Simulation summary

According to DFT (r2SCAN), InAs (F-43m) (under a constant hydrostatic pressure of 4 GPa, in tension along [100], other stresses relaxed, stress and strain counted from the hydrostatic state) has a length of the most stretched In–As bond at 0% tensile strain of 2.593 Å, a length of the most stretched In–As bond at 1% tensile strain of 2.595 Å, a length of the most stretched In–As bond at 2.5% tensile strain of 2.598 Å, a length of the most stretched In–As bond at 5% tensile strain of 2.605 Å, a length of the most stretched In–As bond at 7.5% tensile strain of 2.614 Å and a length of the most stretched In–As bond at 10% tensile strain of 2.624 Å.